Calculated properties

Compound; Space group; Theory; Remark; ΔE_f [eV atom⁻¹]
RbAuO2; Cmcm; WC; -; -0.8
WAl; Pm-3m; MS1; -; 0.3
RuNi3; I4/mmm; PBEsol; -; 0.1
Sc6Li2CdGa3; Immm; PBEsol; -; -0.4
Y3PTe2; P-3m1; PBEsol+SOC; doubtful: it includes the strain energy of another functional's geometry; -1.5
RhNi2Mg3; P4/mmm; RPA@r²SCAN; -; -0.2
NbB4; P63/mmc; LDA; -; -0.2
Hf2Zr3Zn; P4/mmm; rVV10; -; -0.1
NaZnBi; P63mc; HSE06; doubtful: it includes the strain energy of another functional's geometry; -0.3
AlB4P4Sb; I-4; PBEsol; -; -0.2
Ag7Cu; Fm-3m; MACE-MPA-0 (machine-learned potential); -; 0.0
AsSeO; I4/mmm; r2SCAN; -; -0.3
Hf5Co; P4/mmm; PET-OMat-S (machine-learned potential); -; -0.1
LaGaSi; I41md; PET-OMAD-S (machine-learned potential); -; -0.7
Au2InAl3; P-4m2; LDA; -; -0.4
Ga2Al2N3P; Pmm2; PET-OMAD-S (machine-learned potential); -; -0.7
HfPS; P4/nmm; HSE06; doubtful: it includes the strain energy of another functional's geometry; -1.3
oP10-CrB4; -; PBEsol; -; -0.4
AgAuSe2; C2/m; r²SCAN+SOC; -; -0.1
KTlTe2; I4/mcm; r2SCAN; -; -0.7
BaScMg; Imma; PET-MAD-S 1.6 (machine-learned potential); -; 0.1
Zr3Sc3Ru2Pt4; I4/mmm; SG4; -; -0.9
Nb4GeC2Sb; P-6m2; vdW-DF-cx; doubtful: it includes the strain energy of another functional's geometry; -0.5
BaSrCa4P4; C2/m; PBEsol; -; -1.1
Tl2AsF5; I4mm; SCAN+rVV10; -; -2.1
TaMoSi; Ima2; TPSS; doubtful: it includes the strain energy of another functional's geometry; -0.5
KAgGeCl6; F-43m; LDA+SOC; -; -1.1
Y6Sb3TeSe2; C2/m; r2SCAN; -; -1.7
Ga7P2AsSb4; R3m; PBEsol; -; -0.2
CdMgSTe; Pmm2; MS0; -; -0.9
NbRu5; P-62m; PET-OMAD-S (machine-learned potential); -; 0.0
HfNiCuAl; F-43m; PBEsol; -; -0.5